Within LDA, Y6InBiO2 in Fm-3m, cubic is found to have a formation energy from the elements of -1.64 eV/atom.
Experimentally, SiO2 (alpha quartz, P3121) has a formation enthalpy of -910.94 kJ/mol. β-cristobalite SiO2 in I-42d was studied in PBEsol, where its formation energy from the elements equals -2.89 eV/atom.